Q: What does transition-state theory on ωB97M-V//r2SCAN+rVV10 give for the reaction C5HF6O2* + H* → Hhfac at a full inhibitor layer of hexafluoroacetylacetone (enol) (bound by Hhfac + OH* → C5HO2F6* + H2O; 2.5 per nm²) on amorphous HfO2 with 6.7 OH/nm² (supercell area of 1.19 nm²) (remark: r2SCAN+rVV10 missed its lab check on layers' densities and losses; one patch of a glass that a learned potential made)?
A: The log10 of the net rate per site in s⁻¹, ignoring competing reactions (150 °C) is -9.8, the log10 of the net rate per site in s⁻¹, ignoring competing reactions (250 °C) is -4.3, the log10 of the net rate per site in s⁻¹, ignoring competing reactions (350 °C) is -1.0 and the log10 of the net rate per site in s⁻¹, ignoring competing reactions (450 °C) is 1.1.